DFT results

We ran PBE0-D3(BJ)//ωB97X-D3(BJ) on the gas-phase dissociation GaMe(CF3) → Ga(CF3) + CH3 (remark: not checked against measurements) and found that its 0 K bond dissociation energy is 1.37 eV.